| formula | symmetry | system | method | remark | result |
|---|---|---|---|---|---|
| intermetallic CoAg | P6̄m2, #187 | - | r²SCAN | - | density of states within about 0.2 eV of the Fermi level 0.472 states/eV per atom; mean Fermi velocity 5.732 10⁵ m/s; spin polarisation near the Fermi level -47.29 %; largest spin moment on one atom 1.980 μB |
| intermetallic GaBi | P4/nmm, #129 | (001) facet, 14.1 Å thick | GGA-PBE | doubtful | density of states within about 0.2 eV of the Fermi level 0.295 states/eV per atom |
| GeSi₂C₂Sn | P3m1, #156 | (112̄0) facet, 5.2 Å thick | GGA-PBEsol | - | density of states within about 0.2 eV of the Fermi level 0.309 states/eV per atom |
| B1 ZrN | - | - | r²SCAN | - | density of states within about 0.2 eV of the Fermi level 0.314 states/eV per atom; mean Fermi velocity 10.72 10⁵ m/s |
| SnSb (tin antimonide) | P4/mmm, #123 | (110) facet, 8.7 Å thick | PW91 | doubtful | density of states within about 0.2 eV of the Fermi level 0.604 states/eV per atom |
| MnP-type PdSi | - | (100) facet, 16.6 Å thick | GGA-PBEsol | - | density of states within about 0.2 eV of the Fermi level 0.352 states/eV per atom |
| HfWCo₂Si₂ (hafnium tungsten cobalt silicide) | Pmc2₁, #26 | (010) facet, 7.1 Å thick | GGA-PBE | - | density of states within about 0.2 eV of the Fermi level 0.929 states/eV per atom |
| Ti2IrNiGe2 | Pmn21 | (100) surface, 5.8 Å film | r²SCAN | - | density of states within about 0.2 eV of the Fermi level 0.566 states/eV per atom |